DFT-PBEsol gives Ir3Ge7-type molybdenum antimonide a full-QHA α$_{V}$/3 at 300 K (PBEsol) of 8.9 10⁻⁶/K, a PBEsol percentage of the other modes' thermal expansion cancelled at 300 K by phonons that stiffen on expansion of 0.0 % and a mean linear CTE mismatch vs 8 × 10⁻⁶/K (300–1000 K, PBEsol) of 0.8 10⁻⁶/K.

PBEsol, fully quasi-harmonic predicts that zirconium tin carbide MAX phase has a full-QHA α$_{V}$/3 at 300 K (PBEsol) of 7.6 10⁻⁶/K. Experimentally, Zr2SnC (P63/mmc) has a linear thermal expansion coefficient of 8.3 10⁻⁶/K (211 MAX phase, polycrystal, dilatometry).

DFT-PBEsol gives ErMgZn2 (Fm-3m) a full-QHA α$_{V}$/3 at 300 K (PBEsol) of 16.8 10⁻⁶/K, a PBEsol percentage of the other modes' thermal expansion cancelled at 300 K by phonons that stiffen on expansion of 0.0 % and an adiabatic compression heating coefficient at 300 K calculated with PBEsol of 6.5 K/GPa.

PBEsol, fully quasi-harmonic predicts that tetragonal ZrNb (P4/mmm) has a full-QHA α$_{V}$/3 at 300 K (PBEsol) of 5.6 10⁻⁶/K.

DFT-PBEsol gives orthorhombic Gd$_{3}$B$_{2}$N$_{4}$ (Immm) a full-QHA α$_{V}$/3 at 300 K (PBEsol) of 8.5 10⁻⁶/K and a degree of cancellation of the positive part of the thermal expansion by negative-γ phonon modes at 300 K with the PBEsol functional of 0.0 %.

DFT-PBEsol gives orthorhombic YbAg$_{4}$ (Pnma) a full-QHA α$_{V}$/3 at 300 K (PBEsol) of 26.0 10⁻⁶/K and a PBEsol percentage of the other modes' thermal expansion cancelled at 300 K by phonons that stiffen on expansion of 0.0 %.

PBEsol, fully quasi-harmonic predicts that trigonal TaW$_{2}$ (P$\bar{3}$m1) has a full-QHA α$_{V}$/3 at 300 K (PBEsol) of 5.0 10⁻⁶/K.

PBEsol, fully quasi-harmonic gives rhombohedral Pd$_{3}$Tl$_{2}$Te$_{2}$ (R$\bar{3}$m) a full-QHA α$_{V}$/3 at 300 K (PBEsol) of 24.6 10⁻⁶/K.

DFT-PBEsol gives orthorhombic Pd$_{5}$Ga$_{3}$ (Cmmm) a full-QHA α$_{V}$/3 at 300 K (PBEsol) of 15.8 10⁻⁶/K and a PBEsol percentage of the other modes' thermal expansion cancelled at 300 K by phonons that stiffen on expansion of 0.0 %.

DFT-PBEsol predicts that orthorhombic Mn$_{2}$Fe$_{3}$B$_{4}$ (Immm) has a full-QHA α$_{V}$/3 at 300 K (PBEsol) of 6.4 10⁻⁶/K and a PBEsol percentage of the other modes' thermal expansion cancelled at 300 K by phonons that stiffen on expansion of 1 %.

DFT-PBEsol predicts that SrOsRhP2 (P3221) has a full-QHA α$_{V}$/3 at 300 K (PBEsol) of 7.2 10⁻⁶/K and a PBEsol percentage of the other modes' thermal expansion cancelled at 300 K by phonons that stiffen on expansion of 0.0 %.

PBEsol, fully quasi-harmonic predicts that cubic NaBaIrH$_{6}$ (F$\bar{4}$3m) has a full-QHA α$_{V}$/3 at 300 K (PBEsol) of 29.9 10⁻⁶/K.

DFT-PBEsol gives Zr3Nb6Ge2C7 (P-3m1) a full-QHA α$_{V}$/3 at 300 K (PBEsol) of 6.6 10⁻⁶/K and a PBEsol percentage of the other modes' thermal expansion cancelled at 300 K by phonons that stiffen on expansion of 0.0 %.

PBEsol, fully quasi-harmonic gives AgZn2 (Fd-3m) a full-QHA α$_{V}$/3 at 300 K (PBEsol) of 31.1 10⁻⁶/K.

DFT-PBEsol gives orthorhombic ScB$_{2}$C$_{2}$ (Pbam) a full-QHA α$_{V}$/3 at 300 K (PBEsol) of 5.5 10⁻⁶/K and a PBEsol percentage of the other modes' thermal expansion cancelled at 300 K by phonons that stiffen on expansion of 0.0 %.

DFT-PBEsol gives CuSiP2 (I-42d) a full-QHA α$_{V}$/3 at 300 K (PBEsol) of 3.1 10⁻⁶/K and a PBEsol percentage of the other modes' thermal expansion cancelled at 300 K by phonons that stiffen on expansion of 51 %.